Computed values

With PBE, we obtain for rhombohedral Na₃SbSeS₃ (R3m, rhombohedral) ((0001) biaxial strain, ε = -1.5%) (remark: doubtful) an electron effective mass of 0.81 electron masses. Calculations on In2Al3As5 (R3m) with PBE+SOC yield an electron effective mass of 0.07 electron masses. With PBEsol, we obtain for trigonal magnesium zinc oxide Mg₅ZnO₆ (P31m, trigonal) ((101̄0) biaxial strain, ε = +1%) an electron effective mass of 0.32 electron masses. Calculations on cubic zinc magnesium iron hydride ZnMgFeH₆ (F4̄3m, cubic) with WC yield an electron effective mass of 0.86 electron masses. With rVV10, we obtain for monoclinic Al₂B₃N₃P₂ (Cm, monoclinic) (at 5 GPa) an electron effective mass of 0.46 electron masses. Calculations on trigonal yttrium scandium indium nitride YScInN₃ (P3m1, trigonal) with LDA yield an electron effective mass of 0.47 electron masses. With LAK, we obtain for hexagonal lead strontium tin oxide PbSrSn₂O₆ (P6̄m2, hexagonal) an electron effective mass of 0.69 electron masses. Calculations on rhombohedral aluminum indium nitride AlInN₂ (R3̄m, rhombohedral) with WC yield an electron effective mass of 0.16 electron masses. With r2SCAN, we obtain for rhombohedral aluminum hydride AlH₃ (R3̄c, rhombohedral) ((0001) biaxial strain, ε = -2.4%) an electron effective mass of 0.34 electron masses. With GLLB-SC, we obtain for an isolated sheet of ScGe₂SbS₅ (remark: doubtful: the result may have an error that comes from the set-up or the analysis) an electron effective mass of 1.89 electron masses. With r2SCAN, we obtain for rock-salt RbH (remark: doubtful: the differences between the cells may be largely numerical noise or rounding) an electron effective mass of 0.48 electron masses. With GLLB-SC, we obtain for monoclinic Si₂GeN₄ (P2₁/m, monoclinic) an electron effective mass of 0.41 electron masses.